{"formula": "CdGaSbSe", "sg": "R3m, rhombohedral", "xc": "r2SCAN+rVV10", "magnetic moment per atom [μ_B/atom]": 0.00}